DFT (r2SCAN) gives MgNb2O4 [Imm2] a V/N of 11.1 Å³/atom.
r²SCAN+rVV10 predicts that monoclinic ordered Cs0.5Li0.5N3 [P21/m] has a net magnetic moment μ of 0.00 μB per atom.
DFT (r2SCAN) predicts that hexagonal RaVS3 (radium vanadium sulfide) [P63/mmc] has a 1/α at 30.4 nm (TDDFT) of 105.5 nm, a 1/α at 58.4 nm (TDDFT) of 8.1 nm, a R(30.4 nm) from TDDFT of 0.18 %, a R(58.4 nm) from TDDFT of 24.4 % and a 1/e absorption depth at 30.4 nm normalised to that at 58.4 nm of 13.0.
DFT-PBEsol predicts that LuNiSn4 [Cmcm] (wavelength: 633, thickness: 10) has a volume-normalized absorption cross-section of a small spherical particle in water, averaged over λ = 400–700 nm of 12.4 μm² per μm³, a volume-normalized absorption cross-section of a small spherical particle in water, averaged over λ = 700–1350 nm of 3.4 μm² per μm³ and an average interband ε2 from 800 to 2500 nm of 51.5.
hybrid DFT (HSE06) gives monoclinic MgBeBr4 (magnesium beryllium bromide) [C2/m] a calculated minimum direct band gap of 5.46 eV.
DFT (r2SCAN) predicts that orthorhombic NaLiCdO2 (sodium lithium cadmium oxide) [I212121] has an ε_elec from r2SCAN of 3.85.
DFT (r2SCAN) predicts that cubic Laves phase HfV2 has a degree of current spin polarization (negative when minority-spin dominated) of 0.0 %, a lowest Drude plasma frequency in any crystal direction of 3.36 eV, a maximum directional plasma frequency ωp,max of 3.36 eV, an electron mean free path–resistivity product λρ_0 of 10.4 10⁻¹⁶ Ω m², a ρλ figure of merit along the optimum axis of 10.4 10⁻¹⁶ Ω m² and a ρλ figure of merit along the least favorable axis of 10.4 10⁻¹⁶ Ω m².
r²SCAN+rVV10 gives K3Cu3N2 [R-3m] a net magnetic moment μ of 0.00 μB per atom.
r²SCAN+rVV10 predicts that monoclinic O1 Pb4 Se3 [P21/m] has a ρ_calc of 8.21 g/cc, a formation energy ΔEcp relative to the most competing phases of 54 meV atom⁻¹ and an energy of cohesion of 3.69 eV per atom.
r²SCAN+rVV10 predicts that orthorhombic Na2LiAgTe2 (sodium lithium silver telluride) [Ibam] has a V/N of 27.1 Å³/atom.
DFT (r2SCAN) gives orthorhombic Ag3Ga intermetallic [Pmmn] a r2SCAN logarithmically averaged phonon energy ħω_log of 9.0 meV, a λL (clean limit, r2SCAN) of 31 nm, a ξ_clean (r²SCAN) of 1715 nm and a λ⟨ω²⟩ (r2SCAN) of 61 meV².
r²SCAN+D4 gives monoclinic LiLu2CuSe4 (lithium lutetium copper selenide) [P21/m] a ρ_calc of 6.74 g/cc and a formation energy ΔEcp relative to the most competing phases of 44 meV atom⁻¹.